DFT results

* Bi2Sb2S3Te3, Hf substituting for Sb (site 1 of 2) in a sheet, 1 in 4: DFT (PBE) energy of substitution -2.40 eV
* BaHfTe3 (barium hafnium telluride) (space group Pnma), (100) surface plane, 12.0 Å film: DFT (PBEsol) avg. NN distance rNN 2.910 Å, vertical distance between the film's topmost and bottommost nuclei 10.94 Å, shortest interatomic contact 2.685 Å
* Mo4S7Se (space group Pm): PBE+D3(BJ) lattice parameter a 5.477 Å, b-axis lattice constant 3.163 Å, c 12.17 Å, lattice parameter β (conventional cell) 90.01 deg
* Sc2TaNbO8 (space group C222): DFT (PBEsol) Hill-averaged shear modulus GH 49.36 GPa, E_Hill 135.3 GPa, highest phonon frequency at q = 0 for the cell used in the calculation 881.5 1/cm, νH 0.371, longitudinal wave velocity of the polycrystalline aggregate 6.793 km/s, vt (polycrystal) 3.080 km/s
* TaNb3N4 (space group Imm2), (100) surface, 4.4 Å film: DFT (PBEsol) density of states within about 0.2 eV of the Fermi energy 0.719 states/eV per atom
* TaNbS3Se (space group P3m1), neutral missing Se atom (v_Se), 24-atom cell, from the pure elements: PET-OMat-S (machine-learned potential) (remark: doubtful: it includes the strain energy of another functional's geometry) E_form 2.15 eV
* Ta-Ga-Al compound TaGa2Al (space group I-4m2), (100) surface plane, 7.6 Å film: DFT (PBE) work function Φ 4.21 eV
* TiVP2Te6 (space group C2): rVV10 lattice parameter a 7.273 Å, b-axis lattice constant 11.56 Å, c 7.397 Å, D_calc 5.291 g/cm³, avg. NN distance rNN 2.547 Å, lattice parameter β (conventional cell) 110.8 deg
* BiAsO4 (001) surface (space group I41/a), 5.9 Å film: RPBE (remark: doubtful: it includes the strain energy of another functional's geometry) surface energy σ 0.25 J m⁻²
* Ni-Fe compound NiFe (space group R-3m), (10-10) surface plane, 3.6 Å film: DFT (PBEsol) density of states within about 0.2 eV of the Fermi energy 1.185 states/eV per atom, DOS spin polarization near EF -69.80 %, maximum site-projected spin moment 2.806 μ_B
* CaV2O6 (calcium vanadium oxide) (space group C2/m), neutral Ca interstitial (Ca_i), 27-atom cell, from the pure elements: DFT (PBE) E_form -3.26 eV
* TiMoN2 (titanium molybdenum nitride) (space group P3m1), O replacing N (O_N) (site 2 of 4), 6.25% O: DFT (PBE) (remark: doubtful) total spin magnetic moment of the cell 0.992 μ_B, maximum site-projected spin moment 0.124 μ_B